DFT results

tetragonal Ba$_{3}$TiS$_{5}$(001) on top of cubic SrZrO$_{3}$(100)
functional: r2SCAN+rVV10 with HSE06 band edges
valence offset (film less substrate): 2.78 eV
conduction offset (film less substrate): 0.139 eV